Calculated properties

homogeneous gas reaction Zn(C2H5)2 + Cl → Zn(CH3CH)(C2H5) + HCl (abstraction by Cl)
functional: ωB97X-D3(BJ)
Hirshfeld charge of Zn in the first product: 0.45 e
Cl–H internuclear separation for the new bond in the second-listed product: 1.28 Å
BO_Mayer(Cl–H) of the new bond in product 2: 0.99
Hirshfeld charge on Cl in the second product: -0.13 e